{"formula": "P6₃/mmc Zr(0001)/Fm3̄m BaF₂(111), coincidence cell 2", "xc": "r2SCAN+rVV10 with HSE06 band edges", "remark": "this method failed a lab check: a barrier's change between two metals on one substrate", "electron barrier [eV]": 1.73, "hole barrier [eV]": 7.11}
{"formula": "P3̄m1 HfTe₂(0001)/R3̄m CuRhO₂(101̄4)", "xc": "r2SCAN+rVV10 with HSE06 band edges", "remark": "this method failed a lab check: a barrier's change between two metals on one substrate", "electron barrier [eV]": 1.33, "hole barrier [eV]": 0.961}